Computed values

Al$_2$B$_4$N$_3$P$_3$ (C222) / GGA-PBEsol / lowest optical phonon frequency at Γ (imaginary shown as negative) 174.8 cm-1 / lattice thermal conductivity (κ$_{xx}$ + κ$_{yy}$ + κ$_{zz}$)/3 at 300 K 27.35 W/m-K / Tr(κ$_L$)/3 at 300 K with zero isotopic mass variance 27.58 W/m-K
CsRb$_2$Ir$_3$S$_6$ (cesium rubidium iridium sulfide) (Cm), +2% equibiaxial strain in (001) / GGA-PBEsol / lowest optical phonon frequency at Γ (imaginary shown as negative) 71.95 cm-1
Cs2ZnCl2Br2 (I4/mmm), on the lattice of Cs2CdCl2Br2 / r2SCAN meta-GGA / lowest optical phonon frequency at Γ (imaginary shown as negative) -110.0 cm-1 / one-third of the trace of the high-frequency dielectric tensor 2.835 / direction-averaged n(0) 1.684 / signed birefringence (n$_ε$ − n$_ω$) -0.040
SnSiO$_4$ (Cmmm), uniaxial [001] strain of -1% / r2SCAN meta-GGA / lowest optical phonon frequency at Γ (imaginary shown as negative) 145.8 cm-1 / lattice thermal conductivity (κ$_{xx}$ + κ$_{yy}$ + κ$_{zz}$)/3 at 300 K 36.63 W/m-K / Tr(κ$_L$)/3 at 300 K with zero isotopic mass variance 38.26 W/m-K
PdNiCuSn (I-4m2) / GGA-PBEsol / lowest optical phonon frequency at Γ (imaginary shown as negative) 122.7 cm-1 / ρ$_{ab}$ (phonon-limited, 300 K) 8.442 μΩ-cm / c-axis electron-phonon resistivity at 300 K 5.006 μΩ-cm / electron-phonon coupling parameter 0.235 / conduction-electron mean free path at 300 K 15.44 nm
LaHSe$_2$ (P2$_1$/m) / GGA-PBEsol / lowest optical phonon frequency at Γ (imaginary shown as negative) -132.2 cm-1 / one-third of the trace of the high-frequency dielectric tensor 6.676 / direction-averaged n(0) 2.584
zinc-blende AlN, under +1.2% shear between [001] and [110] / r2SCAN meta-GGA / lowest optical phonon frequency at Γ (imaginary shown as negative) 659.1 cm-1
H$_6$O$_2$ICl (R3m), -2% equibiaxial strain in (0001) / rVV10 / lowest optical phonon frequency at Γ (imaginary shown as negative) 70.58 cm-1
Ir-Rh-Al compound Ir$_4$RhAl$_5$ (P4/m) / GGA-PBEsol / lowest optical phonon frequency at Γ (imaginary shown as negative) 107.7 cm-1 / ρ$_{ab}$ (phonon-limited, 300 K) 5.455 μΩ-cm / c-axis electron-phonon resistivity at 300 K 6.376 μΩ-cm / electron-phonon coupling parameter 0.130 / conduction-electron mean free path at 300 K 65.56 nm
Y$_2$SiMoO$_8$ (I-4), +1.2% equibiaxial strain in (001) / r²SCAN+D3(BJ)-ATM / lowest optical phonon frequency at Γ (imaginary shown as negative) 102.1 cm-1 / one-third of the trace of the high-frequency dielectric tensor 4.306 / direction-averaged n(0) 2.075 / signed birefringence (n$_ε$ − n$_ω$) -0.089
Cr2InGaO6 (Pm) / r2SCAN meta-GGA (remark: doubtful: the cells may differ in a second way, such as a distortion that only some of them made, so their differences needn't come from the stated change) / lowest optical phonon frequency at Γ (imaginary shown as negative) 99.05 cm-1
Zr-Co-Ag compound Zr$_2$Co$_2$Ag (Immm), +0.75% equibiaxial strain in (001) / PET-OMat-S (machine-learned potential) / lowest optical phonon frequency at Γ (imaginary shown as negative) 105.7 cm-1
Ba-Co-In compound Ba$_2$CoIn (R3m) / GGA-PBEsol / lowest optical phonon frequency at Γ (imaginary shown as negative) 44.48 cm-1
YZn$_2$Ge (yttrium zinc germanide) (P4/mmm) / GGA-PBEsol / lowest optical phonon frequency at Γ (imaginary shown as negative) 69.12 cm-1
Sc$_2$ZrN$_3$ (scandium zirconium nitride) (Immm), uniaxial [010] strain of -0.5% / HSE06 hybrid DFT / lowest optical phonon frequency at Γ (imaginary shown as negative) 218.1 cm-1
ZrSiO4 (I41/amd) / GGA-PBEsol / lowest optical phonon frequency at Γ (imaginary shown as negative) 129.5 cm-1 / one-third of the trace of the high-frequency dielectric tensor 4.190 / direction-averaged n(0) 2.047 / signed birefringence (n$_ε$ − n$_ω$) 0.057; vs measured: electronic permittivity = 3.84 (zircon, at optical frequencies, approximate), refractive index = 1.95 (zircon, average), size of the birefringence = 0.059 (zircon, high-type zircon)
CsRb2MgI5 (Immm) / PET-OMat-S (machine-learned potential) / lowest optical phonon frequency at Γ (imaginary shown as negative) 20.65 cm-1
Sr$_2$RuN$_2$ (strontium ruthenium nitride) (I4/mmm) / GGA-PBEsol / lowest optical phonon frequency at Γ (imaginary shown as negative) 106.6 cm-1
ScZn$_2$BiO$_6$ (scandium zinc bismuth oxide) (R3) / r2SCAN meta-GGA / lowest optical phonon frequency at Γ (imaginary shown as negative) 101.4 cm-1 / one-third of the trace of the high-frequency dielectric tensor 5.040 / direction-averaged n(0) 2.245
CsRbH$_2$Cl$_4$ (I422) / WC / lowest optical phonon frequency at Γ (imaginary shown as negative) 39.10 cm-1
NaAgTiF$_6$ (sodium silver titanium fluoride) (P312) / HSE06 hybrid DFT / lowest optical phonon frequency at Γ (imaginary shown as negative) -27.96 cm-1
SiO$_2$ (P6$_3$22) / AM05 / lowest optical phonon frequency at Γ (imaginary shown as negative) -48.73 cm-1
B20 PtAl, +0.8% equibiaxial strain in (111) / CHGNet 0.3.0 (machine-learned potential) / lowest optical phonon frequency at Γ (imaginary shown as negative) 55.03 cm-1
Sr-Zn compound SrZn$_5$ (P6/mmm) / PET-OMat-S (machine-learned potential) / lowest optical phonon frequency at Γ (imaginary shown as negative) 76.98 cm-1
Hf$_6$N$_2$O (P-31m) / MACE-MPA-0 (machine-learned potential) / lowest optical phonon frequency at Γ (imaginary shown as negative) 86.63 cm-1
CsErS2 (R-3m), -2.4% biaxial strain in the (0001) plane / GGA-PBEsol / lowest optical phonon frequency at Γ (imaginary shown as negative) 57.65 cm-1
In$_2$SiO (I-42d) / GGA-PBEsol / lowest optical phonon frequency at Γ (imaginary shown as negative) 54.48 cm-1
Cs$_2$K$_2$ZnP$_2$ (cesium potassium zinc phosphide) (R-3m), biaxially strained by +1.5% in the (11-20) plane, cell otherwise fixed / GGA-PBEsol / lowest optical phonon frequency at Γ (imaginary shown as negative) 39.77 cm-1
KLaHgBr$_6$ (potassium lanthanum mercury bromide) (P312), under 1 GPa / SevenNet-0 (machine-learned potential) / lowest optical phonon frequency at Γ (imaginary shown as negative) 25.67 cm-1
CdSnCl$_6$ (cadmium tin chloride) (R-3) / r2SCAN meta-GGA / lowest optical phonon frequency at Γ (imaginary shown as negative) 67.16 cm-1
Os-Ga-In compound OsGaIn (I4mm) / GGA-PBEsol / lowest optical phonon frequency at Γ (imaginary shown as negative) 122.2 cm-1
Cr$_4$N (chromium nitride) (Cmmm), under 5 GPa / MACE-MPA-0 (machine-learned potential) / lowest optical phonon frequency at Γ (imaginary shown as negative) 75.96 cm-1